Within HSE06 on r2SCAN+rVV10 geometries, a free-standing ZrO2 slab (parent phase: polar orthorhombic Pca21, orientation: (010), cation layers: 8) (polar axis: c, adsorbed H2O: 2 per face, cell area: 27 Å²) (remark: the same calculation in r2SCAN+rVV10 missed its lab check) is found to have a surface formation energy (mean of both faces, relative to the crystal and free H2O at 0 K) of -0.1 J m⁻² and a ΔE_ads per H2O vs. the bare slab (exothermic if negative) of -1.508 eV. a free-standing (110) film of 8 cation layers cut from polar orthorhombic (Pca21) HfO2 (polar axis c, with 1 HCl taken up on each face per 36 Å² cell) was studied in LDA on r2SCAN+rVV10 geometries (remark: not checked against measurements), where its surface formation energy (mean of both faces, relative to the crystal and free HCl at 0 K) equals 0.6 J m⁻², its E_form from bulk monoclinic P21/c and free molecular HCl at 0 K equals 232.0 meV per cation, its energy of the parent bulk crystal relative to the bulk monoclinic (P21/c) phase equals 48.6 meV per cation and its ΔE_ads per HCl vs. the bare slab (exothermic if negative) equals -2.798 eV. Within one-shot HSE06 on r2SCAN+rVV10 orbitals and geometries, a free-standing Hf0.5Zr0.5O2 slab (parent phase: polar orthorhombic Pca21, orientation: (111), cation layers: 3) (polar axis: c, ordering: alternate Hf and Zr planes, adsorbates per 45 Å²: 1 OH⁻ on positive face, 1 H⁺ on negative face) (remark: not checked against measurements) is found to have a surface formation energy (mean of both faces, relative to the crystal and free H2O at 0 K) of 0.9 J m⁻², an E_form from bulk monoclinic P21/c and free molecular H2O at 0 K of 514.6 meV per cation, an energy of the parent bulk crystal relative to the bulk monoclinic (P21/c) phase of 66.1 meV per cation and a H2O adsorption energy per pair of charges placed on the faces, relative to the clean slab (negative if exothermic) of -1.628 eV.